Simulation summary

## ZnGa3Al12 [P4/mmm], neutral Al vacancy (site 2 of 5), 32-atom cell
r2SCAN meta-GGA results
average outward breathing displacement of the defect's nearest neighbours: -0.061 angstrom
largest host-atom relaxation distance: 0.096 angstrom

## trigonal Sn4GeS4Se6 [P3m1, #156], neutral S vacancy defect (Vac_S) (site 1 of 4), periodic cell with 45 atoms
r2SCAN+D3(BJ) results
average outward breathing displacement of the defect's nearest neighbours: 0.354 angstrom
largest host-atom relaxation distance: 1.184 angstrom

## hexagonal HfTa3C2 [P63/mmc, #194], neutral Ta vacancy defect (Vac_Ta) (6-fold site), periodic cell with 48 atoms
r2SCAN meta-GGA results
average outward breathing displacement of the defect's nearest neighbours: 0.067 angstrom
largest host-atom relaxation distance: 0.093 angstrom

## trigonal ZrPtSe2Te2 [P3m1, #156], neutral Se vacancy defect (Vac_Se) (site 3 of 4), periodic cell with 36 atoms
r2SCAN+rVV10 results
average outward breathing displacement of the defect's nearest neighbours: 0.371 angstrom
largest host-atom relaxation distance: 0.399 angstrom